Calculated properties

cubic Ca₂AuAs (Fm3̄m, cubic) by r2SCAN (remark: without LO-TO splitting) => highest Γ-point phonon frequency 192 cm^-1